Calculated properties

crystal, system, method, remark, energy relative to the mean of the two neighbouring charge states (positive if this form is never stable) [eV]
"amorphous multicomponent oxide with In, Ga and Zn cations in a mole ratio of 4:2:3", "O vacancy (charge +1; the missing O was bonded to 1 In and 2 Ga; nearest metals Ga at 1.8 Å, In at 1.9 Å, Ga at 2.9 Å, In at 3.0 Å and Zn at 3.3 Å)", HSE06 hybrid DFT, not checked against measurements; a learned potential made the glass, 0.75